Crystal & Symmetry & System & Method & Remark & Result & experimental value \\
\hline
amorphous SiO$_{2}$ with 4.1 OH/nm² & - & reaction O-H* + MoO2Cl2 → O-MoO2Cl* + HCl at a full inhibitor layer of 2,2,6,6-tetramethyl-3,5-heptanedione (enol) (bound by Hthd + OH* → C11H19O2* + H2O; 1.4 per nm²), less one molecule per cell,, 10 Pa gas pressure, 1.45 nm² cell & transition-state theory on ωB97M-V//r2SCAN+rVV10 & not checked against measurements; one patch of a glass that a learned potential made; the slab has a lower form; with estimated vibrations & log10(r$_{net}$ / s⁻¹) per site at 250 °C, competing reactions neglected 2.5; log10(r$_{net}$ / s⁻¹) per site at 400 °C, competing reactions neglected 1.8; log10(r$_{net}$ / s⁻¹) per site at 550 °C, competing reactions neglected 1.3 & - \\
gaseous GeMeCl3⁻ & - & doublet, anion of: trichloro(methyl)germane & ωB97X-D3(BJ) & - & Hirshfeld charge on Ge 0.22 e; Hirshfeld partial charge on the methyl (Me) ligand -0.17 e; algebraically smallest Hirshfeld charge of an individual chlorine atom -0.39 e; max. Hirshfeld charge on one Cl atom -0.28 e; Hirshfeld N$_{α}$ − N$_{β}$ for the Ge atom 0.47; CH3 spin population (Hirshfeld) 0.07 & - \\
molybdenum silicide (MoSi$_{2}$) & #139 & (001) slab, outer planes as cut: Si/Mo/Si/Si at depths of 0.0/1.3/2.6/3.9 Å, axes: 3.2 × 3.2 × 7.9 Å & rev-vdW-DF2 & not checked against measurements & electron work function 4.65 eV & MoSi2 (I4/mmm): work function = 4.73 eV \\
monolayer SnTe (SnS type) & - & biaxial strain: +2%, polarization reversal: uniform, lattice: fixed & DFT (LDA) & not checked against measurements & E$_{barrier}$ (polarization switching) 0.55 meV per 4-atom cell & - \\